Simulation summary

[DFT (PBEsol)] Sn2PbSi (tin lead silicide) in R3m: average volume per atom = 32.6 Å³ per atom